## gas-phase dissociation Co(CO)(NO)(OH2)⁻ (in loosely held pieces) → Co(CO)(OH2) + NO⁻
ωB97M-V//ωB97X-D3(BJ) results
remark: not checked against measurements; spin-contaminated
dissociation energy at 0 K: 2.58 eV